First-principles data

compound & case & method & remark & gas-phase electronic part of the Gibbs energy barrier at 25 °C [kJ/mol] & continuum solvation part of the Gibbs energy barrier at 25 °C [kJ/mol] & zero-point part of the Gibbs energy barrier at 25 °C [kJ/mol] & thermal enthalpy part of the Gibbs energy barrier at 25 °C [kJ/mol] & entropic (-TΔS) part of the Gibbs energy barrier at 25 °C [kJ/mol] \\
\hline
aqueous cleavage of the Ge-Si bond of GeH2-Si on an edge of a ten-atom cage cut from silicon and capped with H, as on a (100) face, with Si elsewhere (a cluster model of SiGe) by HF & reactants plus 3 explicit H2O, etchant conc. 1 M, direct non-adduct route & ωB97M-V/SMD//B3LYP-D4 & this method missed its lab check; ωB97M-V's barriers for Ge and SiGe are far above those from measured etch rates & 141.5 & -14.0 & -4.0 & 1.2 & 51.2 \\
aqueous cleavage of the Sn-O bond of Sn(OH)3-OSn(OH)2CH3 (a cluster model of a tin-oxo resist) by H2O2 (keeping its O-O bond) & 3 added explicit waters, c(etchant) = 1 mol/L, via initial addition of the new group to the metal & ωB97M-V/SMD//B3LYP-D4 & this method missed its lab check; rough, as its top isn't a saddle; the metal has fewer neighbors than in many solids, so may react far more easily than its film; the metal may hold too few waters; ωB97M-V's barriers on metals are below measured ones; forms with a further bridge, which can be much lower, were left out & 26.8 & 18.9 & 4.3 & -4.4 & 8.7 \\
the aqueous cleavage of the Ge-Ge bond of GeH2(GeH3)-GeH3 (a cluster model of germanium) by two HF & 3 further explicit waters, etchant at 1 mol/L, its parts already together, direct path with no adduct & ωB97M-V/SMD//B3LYP-D4 & this method missed its lab check; ωB97M-V's barriers for Ge and SiGe are far above those from measured etch rates & 156.4 & -37.9 & -6.1 & 2.5 & 48.3 \\
the aqueous cleavage of the Si-O bond of Si(CH3)3-OSiH3 (a cluster model of a low-k organosilicate) by water (helped by H3PO4) & 3 further explicit waters, etchant at 1 mol/L, direct path with no adduct & ωB97M-V/SMD//B3LYP-D4 & this method missed its lab check & 51.5 & -15.1 & 8.7 & -0.6 & 55.2 \\
breaking of the Si–O linkage by the HF₂⁻ ion in water for phosphosilicate glass modeled as the Si(OH)₃-OPO(OH)₂ cluster & 3 additional explicit water molecules, 1 M etchant, associative mechanism & ωB97M-V/SMD//B3LYP-D4 & this method missed its lab check & 41.9 & -19.1 & 1.0 & -3.2 & 5.0 \\
aqueous Si-Si bond oxidation by H₂O₂ with added NH₃ in the SiH(SiH₃)₂-SiH₃ cluster used to model silicon & stepwise oxidation mechanism, with 3 additional explicit waters, etchant as a preformed complex at 1 M & ωB97M-V/SMD//B3LYP-D4 & this method missed its lab check & 61.0 & -39.1 & 8.6 & -1.1 & 58.0 \\
aqueous-phase silicon–nitrogen bond hydrolysis assisted by HF in silicon nitride modeled as the Si(OH)₃-N(SiH₃)₂ cluster & 3 additional explicit water molecules, 1 M etchant, associative mechanism & ωB97M-V/SMD//B3LYP-D4 & this method missed its lab check; ωB97M-V's Si-N barriers are far below those from measured etch rates & -4.0 & 8.6 & 15.9 & -4.0 & 64.0 \\
aqueous-phase oxidation of Ge(SiH₃)(OH)₂-SiH₃ (a model cluster for SiGe) with Cl₂ at the Ge-Si bond & concerted oxidation with 3 additional explicit waters, etchant concentration 1 mol L⁻¹ & ωB97M-V/SMD//B3LYP-D4 & this method missed its lab check; ωB97M-V's barriers for Ge and SiGe are far above those from measured etch rates & -3.1 & 25.6 & 6.4 & -0.2 & 52.3 \\
Si–C bond-breaking reaction of Si(OH)₃-CH₂CH₂SiH₃ (a cluster modeling SiC or SiCO) with HF₂⁻ in water & reactants plus 3 explicit H2O, etchant conc. 1 M, direct non-adduct route & ωB97M-V/SMD//B3LYP-D4 & this method missed its lab check & 53.5 & 41.0 & 7.3 & -1.1 & 57.1 \\
reaction of HF with Ge(OH)₂F–OGe(OH)₃ (model compound for GeO₂) that cleaves the Ge–O linkage in aqueous solution & 3 additional explicit water molecules, 1 M etchant, associative mechanism & ωB97M-V/SMD//B3LYP-D4 & this method missed its lab check & 4.1 & 18.2 & -3.0 & -0.7 & 2.0 \\
aqueous cleavage of the In-O bond of In(OH)2(H2O)-OSn(OH)3 (a cluster model of an oxide of In, Ga, Zn or Sn, such as IGZO or ITO) by water & hydrolysis in pure H₂O, 3 explicit waters in addition to the reactants & ωB97M-V/SMD//B3LYP-D4 & this method missed its lab check; the metal has fewer neighbors than in many solids, so may react far more easily than its film; the metal may hold too few waters; ωB97M-V's barriers on metals are below measured ones; forms with a further bridge, which can be much lower, were left out & -0.5 & 24.4 & 5.1 & -6.9 & 14.6 \\
HF-induced splitting of Si(OH)₃-NHCH₃ (SiCN model cluster) at its Si–N bond with H₃O⁺ as co-reactant under aqueous conditions & extra explicit H2O: 3, etchant: 1 mol/L, preassociated, mechanism: associative & ωB97M-V/SMD//B3LYP-D4 & this method missed its lab check; ωB97M-V's Si-N barriers are far below those from measured etch rates & 17.1 & 29.3 & -9.5 & 1.4 & -2.0 \\
HF-induced splitting of Si(CH₂SiH₃)(OH)₂-NHSiH₃ (SiCN model cluster) at its Si–N bond with H₃O⁺ as co-reactant under aqueous conditions & extra explicit H2O: 3, etchant: 1 mol/L, preassociated, mechanism: associative & ωB97M-V/SMD//B3LYP-D4 & this method missed its lab check; ωB97M-V's Si-N barriers are far below those from measured etch rates & -104.7 & 60.3 & 13.9 & 0.5 & 53.1 \\
Ge-H oxidation of Ge(GeH₃)₃-H (Ge cluster model) by H₂O₂(aq) & concerted oxidation with 3 additional explicit waters, etchant concentration 1 mol L⁻¹ & ωB97M-V/SMD//B3LYP-D4 & this method missed its lab check; B3LYP-D4 and ωB97M-V disagree, so the saddle may be misplaced; probably too high, as this functional overestimates saddles with a long O-O bond; ωB97M-V's barriers for Ge and SiGe are far above those from measured etch rates & 75.1 & 34.4 & -6.7 & 2.3 & 47.1 \\
cleavage of the Si–F bond by water, assisted by NH₃, in the Si(SiH₃)₃–F cluster model of halogen-etched silicon in aqueous solution & 3 additional explicit water molecules, 1 M etchant, associative mechanism & ωB97M-V/SMD//B3LYP-D4 & this method missed its lab check & 2.1 & -40.3 & 12.4 & -3.3 & 62.4 \\
HF attack on Si(OH)₃-CH₂SiH₃ (a cluster representing SiC or SiCO) in water leading to Si–C cleavage & 3 additional explicit water molecules, 1 M etchant, dissociative pathway & ωB97M-V/SMD//B3LYP-D4 & this method missed its lab check & 90.6 & 11.1 & 2.2 & -1.7 & 54.2 \\
hydrolysis of the Si–O bond in the SiO₂ cluster model Si(OH)F₂-OSiH₃ by H2O in aqueous solution & in neat water with 3 additional explicit waters, associative route & ωB97M-V/SMD//B3LYP-D4 & this method missed its lab check & 2.8 & -16.2 & 8.2 & -2.5 & 48.9 \\
reaction of Si(OCH₃)₂(CH₂CH₂CH₃)-OCH₃ with the OH⁻ ion in water that breaks the Si-O bond & 3 additional explicit water molecules, 1 M etchant, associative mechanism & ωB97M-V/SMD//B3LYP-D4 & this method missed its lab check & -33.3 & 38.3 & 12.7 & -4.5 & 65.3 \\
aqueous Ti–N bond cleavage by H₂O₂ (O–O bond intact) in the Ti(OH)₃-NHTi(OH)₃ cluster model of an oxidized titanium nitride surface & 3 added explicit waters, c(etchant) = 1 mol/L, via initial addition of the new group to the metal & ωB97M-V/SMD//B3LYP-D4 & this method missed its lab check; the metal has fewer neighbors than in many solids, so may react far more easily than its film; the metal may hold too few waters; ωB97M-V's barriers on metals are below measured ones; forms with a further bridge, which can be much lower, were left out & 54.0 & 16.1 & -16.5 & 1.8 & -5.3 \\
aqueous-phase Si–H scission of Si(OH)₂F-H by the OH⁻ ion & 3 additional explicit water molecules, 1 M etchant, associative mechanism & ωB97M-V/SMD//B3LYP-D4 & this method missed its lab check & 48.0 & 7.4 & -10.8 & -2.2 & 4.2 \\
reaction of the OH⁻ anion with Ge(SiH₃)₂(OH)–SiH₃ (model compound for SiGe) that cleaves the Ge–Si linkage in water & reactants plus 3 explicit H2O, etchant conc. 1 M, direct non-adduct route & ωB97M-V/SMD//B3LYP-D4 & this method missed its lab check; ωB97M-V's barriers for Ge and SiGe are far above those from measured etch rates & -27.5 & 66.7 & -3.8 & -0.1 & 52.1 \\
ethylenediamine-assisted hydrolysis of the Si–N bond in the silicon nitride cluster model Si(NH₂)₃-N(SiH₃)₂ in aqueous solution & 3 additional explicit water molecules, 1 M etchant, associative mechanism & ωB97M-V/SMD//B3LYP-D4 & this method missed its lab check; probably overstates the barrier, as another protonated group would leave first; ωB97M-V's Si-N barriers are far below those from measured etch rates & 163.8 & -70.0 & -9.5 & -4.2 & 8.6 \\
aqueous Ge-Si scission with F⁻ as the etching species (Ge(SiH₃)(OH)₂-SiH₃ cluster for SiGe) & no further explicit waters, etchant at 1 mol/L, associative path & ωB97M-V/SMD//B3LYP-D4 & this method missed its lab check; with so few waters the separated reactants lie too high, so the etchant seems too reactive; ωB97M-V's barriers for Ge and SiGe are far above those from measured etch rates & 101.6 & 0.9 & -18.4 & -0.2 & -1.4 \\
Si–C bond-breaking reaction of SiF₃-CH(SiH₃)₂ (a cluster modeling SiC or SiCO) with HF₂⁻ in water & 3 additional explicit water molecules, 1 M etchant, associative mechanism & ωB97M-V/SMD//B3LYP-D4 & this method missed its lab check & 183.9 & -81.7 & -6.8 & -4.1 & 11.7 \\
the aqueous cleavage of the Si-Si bond of Si(SiH3)2(OH)-SiH3 (a cluster model of silicon) by two HF & 3 further explicit waters, etchant at 1 mol/L, its parts already together, associative path & ωB97M-V/SMD//B3LYP-D4 & this method missed its lab check & 69.5 & -25.2 & 5.1 & -0.7 & 55.7 \\
reaction of HF with Si(OSiH₃)F₂–OSiH₃ (model compound for SiO₂) that cleaves the Si–O linkage in aqueous solution & 3 additional explicit water molecules, 1 M etchant, associative mechanism & ωB97M-V/SMD//B3LYP-D4 & this method missed its lab check & -8.7 & -9.1 & 6.8 & 1.4 & 51.7 \\
cleavage of the Si–Br bond by water, assisted by HF, in the Si(SiH₃)₃–Br cluster model of halogen-etched silicon in aqueous solution & 3 additional explicit water molecules, 1 M etchant, associative mechanism & ωB97M-V/SMD//B3LYP-D4 & this method missed its lab check; rough, as its top isn't a saddle & -17.8 & 77.5 & -9.0 & 2.2 & -3.6 \\
aqueous cleavage of the Si-H bond of Si(SiH3)(PH2)(OH)-H (a cluster model of silicon with phosphorus) by HF & 3 additional explicit water molecules, 1 M etchant, associative mechanism & ωB97M-V/SMD//B3LYP-D4 & this method missed its lab check & 8.2 & 12.4 & -3.1 & 0.4 & 49.0 \\
oxidative attack of H₂O₂ on the Si–Si bond of Si(SiH₃)₂F–SiH₃ (a cluster representing silicon) in water & 3 additional explicit water molecules, 1 M etchant, stepwise oxidation & ωB97M-V/SMD//B3LYP-D4 & this method missed its lab check & -4.0 & 20.0 & 1.3 & -2.0 & 58.0 \\
aqueous Si–Si hydrolysis of the silicon model cluster Si(OH)₃–SiH₃ & in neat water with 6 additional explicit waters, associative route & ωB97M-V/SMD//B3LYP-D4 & this method missed its lab check & 35.9 & 2.0 & 4.2 & -2.3 & 51.0 \\
HCl-mediated Si–N bond cleavage in the Si(NH₂)₃-N(SiH₃)₂ cluster model of SiN_x in water & 3 additional explicit water molecules, 1 M preassociated etchant, direct pathway without adduct formation & ωB97M-V/SMD//B3LYP-D4 & this method missed its lab check; probably overstates the barrier, as another protonated group would leave first; ωB97M-V's Si-N barriers are far below those from measured etch rates & 122.9 & 73.9 & -26.1 & 5.3 & -11.1 \\
the aqueous cleavage of the Si-N bond of SiF3-N(SiH3)2 (a cluster model of silicon nitride) by H2PO4⁻ & 3 further explicit waters, etchant at 1 mol/L, associative path & ωB97M-V/SMD//B3LYP-D4 & this method missed its lab check; another path, with a much lower barrier, may be taken instead; ωB97M-V's Si-N barriers are far below those from measured etch rates & -82.6 & 52.3 & 7.1 & -0.1 & 57.5 \\